Simulation summary

| crystal | system | theory | remark | energy required to remove the adatom from the surface to vacuum as a free atom [eV] |
|---|---|---|---|---|
| a single Ir adatom on W(110), with half a layer of O in threefold hollows (2×1) | including any reaction with the surface | RPBE | the same calculation in r2SCAN+rVV10 missed its lab check; it reacts with the surface, and a lower structure may well be missing | 5.37 |
| single Fe adatom on the bare Ti termination of TiN(111) | non-reacted adsorption configuration | RPBE | the same calculation in r2SCAN+rVV10 missed its lab check; the slab's magnetism may be an artefact | 3.62 |
| single Pt adatom on H-terminated Si(111) (one H per surface Si atom) | surface reaction allowed | HSE06+D3(BJ)//r²SCAN+rVV10 | the same calculation in r2SCAN+rVV10 missed its lab check; it reacts with the surface, and a lower structure may well be missing | 4.29 |
| single copper adatom on the germanium (100)-(2×1) surface with one hydrogen atom bonded to every dimer atom | non-reacted adsorption configuration | rev-vdW-DF2 | the same calculation in r2SCAN+rVV10 missed its lab check; an atom lies within the surface | 1.69 |
| single Mo atom adsorbed on Rh(111) | non-reacted adsorption configuration | RPBE | the same calculation in r2SCAN+rVV10 missed its lab check | 4.33 |
| Ru/MgO(100) (single adatom, bare surface) | non-reacted adsorption configuration | r²SCAN+rVV10 | this method missed its lab check | 1.33 |
| single Sb atom adsorbed on Ti(0001) | non-reacted adsorption configuration | r²SCAN+rVV10 | this method missed its lab check; the slab's magnetism may be an artefact | 4.54 |
| one In adatom on the clean monoclinic HfO<sub>2</sub>(-111) surface | non-reacted adsorption configuration | rev-vdW-DF2 | the same calculation in r2SCAN+rVV10 missed its lab check | 1.32 |
| single Mo adatom on clean tetragonal W<sub>2</sub>N(001) (β-Mo<sub>2</sub>N structure) | non-reacted adsorption configuration | RPBE | the same calculation in r2SCAN+rVV10 missed its lab check; rests on an intact structure that is metastable against reacting with the surface; the surface is metastable, as it has a lower form | 3.82 |
| a single Sn adatom on bare β-Mo2N(001) | unreacted with the surface | DFT (PBEsol) | the same calculation in r2SCAN+rVV10 missed its lab check; the program warned about an electronic state | 4.62 |
| a single Sn adatom on Ru(0001), with a quarter layer of O in hcp hollows (2×2) | unreacted with the surface | RPBE | the same calculation in r2SCAN+rVV10 missed its lab check | 3.46 |
| single Mg adatom on one-layer WSe<sub>2</sub> | non-reacted adsorption configuration | HSE06+D3(BJ)//r²SCAN+rVV10 | the same calculation in r2SCAN+rVV10 missed its lab check; the program warned about an electronic state | 0.41 |